r²SCAN gives Ta2Nb5Ni6 (R-3m, no. 166) a unscreened plasma energy of free electrons of 2.78 eV, a least unscreened plasma energy over polarisations of 2.69 eV, a lowest plasmon of 19.33 eV, a plasmonic quality −ε1/ε2 at 633 nm of 0.12, a sunlight absorbed by an opaque piece of 35 % and a daylight through a 10 nm film of 16 %.
r²SCAN gives Nb3Mo (Fm-3m, no. 225) a unscreened plasma energy of free electrons of 8.59 eV, a lowest plasmon of 10.92 eV, a plasmonic quality −ε1/ε2 at 633 nm of 0.12, a sunlight absorbed by an opaque piece of 31 %, a daylight through a 10 nm film of 18 % and a mean interband ε2 from 800 to 2500 nm of 21.
r²SCAN predicts that ScRu2Si (Fm-3m, no. 225) has a unscreened plasma energy of free electrons of 4.65 eV, a lowest plasmon of 1.46 eV, a width of clear window above plasmon of 0.00 eV, a sunlight absorbed by an opaque piece of 49 %, a daylight through a 10 nm film of 24 % and a mean interband ε2 from 800 to 2500 nm of 19.
r²SCAN gives ScPt2Au (I4/mmm, no. 139) a unscreened plasma energy of free electrons of 4.88 eV, a least unscreened plasma energy over polarisations of 4.44 eV, a lowest plasmon of 11.13 eV, a sunlight absorbed by an opaque piece of 46 %, a daylight through a 10 nm film of 20 % and a width of hyperbolic range of 0.00 eV.
r²SCAN predicts that Hf3C2P (P63/mmc, no. 194) has a unscreened plasma energy of free electrons of 4.26 eV, a least unscreened plasma energy over polarisations of 1.78 eV, a lowest plasmon of 20.43 eV, a sunlight absorbed by an opaque piece of 50 %, a daylight through a 10 nm film of 20 % and a width of hyperbolic range of 0.66 eV.
r²SCAN predicts that Ta4Ir5Ga (Pmmm) has a unscreened plasma energy of free electrons of 5.90 eV, a least unscreened plasma energy over polarisations of 3.43 eV, a lowest plasmon of 14.88 eV, a sunlight absorbed by an opaque piece of 40 %, a daylight through a 10 nm film of 19 % and a width of hyperbolic range of 0.00 eV.
r²SCAN gives Mg5Hf (P4/mmm, no. 123) a unscreened plasma energy of free electrons of 5.00 eV, a least unscreened plasma energy over polarisations of 3.91 eV, a lowest plasmon of 12.18 eV, a plasmonic quality −ε1/ε2 at 633 nm of 1.1, a sunlight absorbed by an opaque piece of 23 % and a daylight through a 10 nm film of 16 %.
r²SCAN gives Sc4InC2Sb (P-6m2) a unscreened plasma energy of free electrons of 4.26 eV, a least unscreened plasma energy over polarisations of 0.42 eV, a lowest plasmon of 13.78 eV, a plasmonic quality −ε1/ε2 at 633 nm of 0.14, a sunlight absorbed by an opaque piece of 46 % and a daylight through a 10 nm film of 38 %.
r²SCAN gives Sr3Ga3Al8 (Immm) a unscreened plasma energy of free electrons of 4.67 eV, a least unscreened plasma energy over polarisations of 4.30 eV, a lowest plasmon of 12.88 eV, a plasmonic quality −ε1/ε2 at 633 nm of 0.11, a sunlight absorbed by an opaque piece of 33 % and a daylight through a 10 nm film of 15 %.
r²SCAN predicts that Hf2PtAu3 (P4mm) has a unscreened plasma energy of free electrons of 3.60 eV, a least unscreened plasma energy over polarisations of 1.38 eV, a lowest plasmon of 11.19 eV, a sunlight absorbed by an opaque piece of 54 %, a daylight through a 10 nm film of 25 % and a width of hyperbolic range of 0.20 eV.
r²SCAN gives Ca4AuIn (C2/c, no. 15) a unscreened plasma energy of free electrons of 2.59 eV, a least unscreened plasma energy over polarisations of 2.34 eV, a lowest plasmon of 10.02 eV, a plasmonic quality −ε1/ε2 at 633 nm of 1.1, a sunlight absorbed by an opaque piece of 34 % and a daylight through a 10 nm film of 48 %.
r²SCAN gives La3Au4Si2 (C2/m) a unscreened plasma energy of free electrons of 2.86 eV, a least unscreened plasma energy over polarisations of 2.03 eV, a lowest plasmon of 12.58 eV, a plasmonic quality −ε1/ε2 at 633 nm of 0.21, a sunlight absorbed by an opaque piece of 46 % and a daylight through a 10 nm film of 34 %.
r²SCAN gives Mn2ZnC (P63/mmc, no. 194) a unscreened plasma energy of free electrons of 3.35 eV, a least unscreened plasma energy over polarisations of 2.40 eV, a lowest plasmon of 13.35 eV, a sunlight absorbed by an opaque piece of 45 %, a daylight through a 10 nm film of 26 % and a width of hyperbolic range of 0.00 eV.
r²SCAN gives BaAuGa (P-6m2, no. 187) a unscreened plasma energy of free electrons of 4.03 eV, a least unscreened plasma energy over polarisations of 2.09 eV, a lowest plasmon of 7.85 eV, a plasmonic quality −ε1/ε2 at 633 nm of 0.60, a sunlight absorbed by an opaque piece of 39 % and a daylight through a 10 nm film of 41 %.
r²SCAN gives Sc5AuZn4 (P4/mmm, no. 123) a unscreened plasma energy of free electrons of 4.08 eV, a least unscreened plasma energy over polarisations of 3.47 eV, a lowest plasmon of 13.04 eV, a sunlight absorbed by an opaque piece of 48 %, a daylight through a 10 nm film of 32 % and a width of hyperbolic range of 0.00 eV.
r²SCAN predicts that V3CoRu2 (P4/mmm) has a unscreened plasma energy of free electrons of 3.66 eV, a least unscreened plasma energy over polarisations of 2.82 eV, a lowest plasmon of 11.12 eV, a sunlight absorbed by an opaque piece of 39 %, a daylight through a 10 nm film of 8 % and a width of hyperbolic range of 0.00 eV.
r²SCAN predicts that V2PtC (R-3m) has a unscreened plasma energy of free electrons of 5.51 eV, a least unscreened plasma energy over polarisations of 3.23 eV, a lowest plasmon of 11.54 eV, a plasmonic quality −ε1/ε2 at 633 nm of 0.26, a sunlight absorbed by an opaque piece of 36 % and a daylight through a 10 nm film of 20 %.
r²SCAN predicts that CeLu3Ru3 (R3m) has a unscreened plasma energy of free electrons of 3.13 eV, a least unscreened plasma energy over polarisations of 2.97 eV, a lowest plasmon of 13.79 eV, a sunlight absorbed by an opaque piece of 45 %, a daylight through a 10 nm film of 19 % and a width of hyperbolic range of 0.00 eV.
r²SCAN gives AcIrBeN (P4/nmm) a unscreened plasma energy of free electrons of 4.92 eV, a least unscreened plasma energy over polarisations of 0.86 eV, a lowest plasmon of 12.26 eV, a sunlight absorbed by an opaque piece of 42 %, a daylight through a 10 nm film of 42 % and a width of hyperbolic range of 1.59 eV.
r2SCAN+rVV10 predicts that La4RhPTe2 (P2/m, no. 10) has a unscreened plasma energy of free electrons of 2.11 eV, a least unscreened plasma energy over polarisations of 1.49 eV, a lowest plasmon of 13.81 eV, a sunlight absorbed by an opaque piece of 65 %, a daylight through a 10 nm film of 40 % and a width of hyperbolic range of 0.02 eV.
r²SCAN gives BaNiZn4 (Immm, no. 71) a unscreened plasma energy of free electrons of 3.17 eV, a least unscreened plasma energy over polarisations of 2.47 eV, a lowest plasmon of 9.79 eV, a plasmonic quality −ε1/ε2 at 633 nm of 0.41, a sunlight absorbed by an opaque piece of 37 % and a daylight through a 10 nm film of 30 %.
r²SCAN gives ThRhP (P63/mmc, no. 194) a unscreened plasma energy of free electrons of 2.58 eV, a least unscreened plasma energy over polarisations of 1.84 eV, a lowest plasmon of 15.93 eV, a sunlight absorbed by an opaque piece of 53 %, a daylight through a 10 nm film of 30 % and a width of hyperbolic range of 0.14 eV.
r²SCAN predicts that La2Ag3Au2 (C2/m, no. 12) has a unscreened plasma energy of free electrons of 3.53 eV, a least unscreened plasma energy over polarisations of 2.71 eV, a lowest plasmon of 9.79 eV, a plasmonic quality −ε1/ε2 at 633 nm of 0.32, a sunlight absorbed by an opaque piece of 42 % and a daylight through a 10 nm film of 33 %.
r²SCAN gives LuBe13 (Fm-3c, no. 226) a unscreened plasma energy of free electrons of 4.27 eV, a lowest plasmon of 18.24 eV, a sunlight absorbed by an opaque piece of 45 %, a daylight through a 10 nm film of 27 % and a mean interband ε2 from 800 to 2500 nm of 18.